Computed values

amorphous ternary oxide containing gallium and zinc in a mole ratio of 1 to 1, O atom (of a hydroxyl; neighbours Ga at 1.98 Å (which has 5 O), Zn at 2.08 Å (5 O), Zn at 2.25 Å (5 O); H at 0.983 Å; 0.98 Å from the defect) at interstitial H (charge +1; as a hydroxyl; nearest metals Zn at 2.5 Å, Ga at 2.5 Å, Zn at 2.5 Å, Zn at 2.6 Å and Ga at 2.8 Å), 1 eV broadening, energy scale calibrated to ZnO's measured peak by r2SCAN with half a core hole (remark: such values missed their lab check; a learned potential made the glass; includes a lasting rearrangement of the glass) → E$_{onset}$ (O K-edge, σ = 0.25 Mb) 533.80 eV, normalized first moment of the O K-edge XAS spectrum over 528–548 eV 540.20 eV, X-ray absorption peak energy E$_{p}$ (O K edge, 1st of 3 peaks) 535.8 eV, O K-edge XAS peak position (peak 2 of 3) 540.5 eV, hν at O K-edge XAS peak 3 of 3 542.7 eV
low-density amorphous structure of InGaZnO$_{4}$ at 4.75 grams per cubic centimetre, O atom (neighbours Ga at 1.96 Å (which has 4 O), In at 2.19 Å (5 O), In at 2.21 Å (5 O), In at 2.25 Å (5 O); 2.71 Å from the defect) at an O vacancy (charge +2; the missing O was bonded to 2 In, 1 Ga and 1 Zn; nearest metals Ga at 2.1 Å, In at 2.2 Å, In at 2.7 Å, Zn at 2.9 Å and Ga at 3.1 Å), 1 eV broadening, energy scale calibrated to ZnO's measured peak by LAK with a full core hole on r2SCAN geometries (remark: such values missed their lab check; a learned potential made the glass; includes a lasting rearrangement of the glass) → E$_{onset}$ (O K-edge, σ = 0.25 Mb) 531.97 eV, normalized first moment of the O K-edge XAS spectrum over 528–548 eV 538.48 eV, X-ray absorption peak energy E$_{p}$ (O K edge, 1st of 3 peaks) 533.2 eV, O K-edge XAS peak position (peak 2 of 3) 536.1 eV, hν at O K-edge XAS peak 3 of 3 544.8 eV